Computed values

gaseous NbPhF4, name: tetrafluoro(phenyl)niobium by ωB97M-V//ωB97X-D3(BJ) → Nb-centred 4d character of the orbital holding the additional electron in the structurally relaxed anion 76 %, F-centred 2p character of the orbital holding the additional electron in the structurally relaxed anion 15 %, excess-electron orbital weight outside the occupied free-atom shells (relaxed anion) 7 %, RMS radius of the excess-electron orbital in the relaxed anion 1.3 angstrom